1. stannite Cu2CdSnS4 in I-42m, tetragonal, +2.4% uniaxial strain along [100]: DFT (PBEsol) volume 20.8 Å³/atom